Computed values

With r²SCAN ΔSCF on r²SCAN+rVV10 geometries, we obtain for a C atom (in C7H9O3Ru; bonded to H, 2 C and Ru; one of 2 alike) of the adsorbed product of the step O-Ru(EtCp)* + O3 → O-Ru(EtCpO3)* (earlier: Ru(EtCp)(dmpd) binds at O-H and loses dmpd as Hdmpd; dmpd = 2,4-dimethylpentadienyl) on hydroxylated α-cristobalite SiO₂(101) (single silanols, 4.9 OH/nm²) (surface coverage 0.61 nm⁻²) (remark: not checked against measurements; the product may have lower forms) a core-level C 1s binding-energy shift (relative to C bonded to H, 2 C and Ru in gaseous Ru(EtCp)(dmpd), C-C 1.43 Å, C-Ru 2.22 Å) of 0.39 eV, an initial-state part of the C 1s shift (relative to C bonded to H, 2 C and Ru in gaseous Ru(EtCp)(dmpd), C-C 1.43 Å, C-Ru 2.22 Å) of 0.86 eV and a final-state (screening) part of the C 1s shift (relative to C bonded to H, 2 C and Ru in gaseous Ru(EtCp)(dmpd), C-C 1.43 Å, C-Ru 2.22 Å) of -0.47 eV.
Calculations on the recoil ejection of HfCl from the surface of chlorinated m-HfO₂(1̄11) with 2.3 on-top Cl and 6.9 bridge-site Cl per nm² (outward-normal kick to HfCl (5× Hf-O, 1× Hf-Cl surface bonds, Hf at −2.30 Å relative to the highest atom), 1.31 nm² cell area, 0 K, one trajectory, 22.82 eV recoil) with r²SCAN molecular dynamics yield a net potential-energy increase ΔEp after 109.73 fs of 13.87 eV, a net potential-energy increase ΔEp after 139.9 fs of 15.90 eV, a net potential-energy increase ΔEp after 172.9 fs of 16.13 eV, a net potential-energy increase ΔEp after 211.9 fs of 17.23 eV, a net potential-energy increase ΔEp after 259.9 fs of 17.53 eV and a net potential-energy increase ΔEp after 307.9 fs of 16.32 eV.